DFT results

CrCl3·6H2O (#15) / r2SCAN+U+rVV10 shifted to the HSE06 gap / refractive index at long wavelengths: 1.63 / electronic permittivity: 2.65 / refractive index at 589 nm: 1.65 / birefringence at long wavelengths: 0.104 / birefringence at 589 nm: 0.116 / Abbe number: 42
InFeCaO4 (#63) / r2SCAN+U shifted to the HSE06 gap / refractive index at long wavelengths: 1.93 / electronic permittivity: 3.72 / refractive index at 589 nm: 1.99 / birefringence at long wavelengths: 0.136 / birefringence at 589 nm: 0.151 / Abbe number: 20